Computed values

| Compound | Case | Theory | Remark | Vertical level above valence band of bixbyite In2O3 (charge -1 to -2) [eV] | Reorganisation energy released in charge state -2 after vertical charge transition from -1 [eV] | ΔQ (-1/-2) [amu^½ Å] |
|---|---|---|---|---|---|---|
| interstitial O atom close to the interface of a-Al2O3 with bixbyite-type In2O3(001) | 0.0 Å into the amorphous Al2O3 from interface 2, bonded to 2 Al + 1 O at charge +2, bonded to 4 In at charge -2 | DFT-HSE06 | one site in one model; a metastable level; the defect moves or rebonds away from this site; its depth differs with its charge; this method missed its lab check; includes rebonding | 3.63 | 1.51 | 21.4 |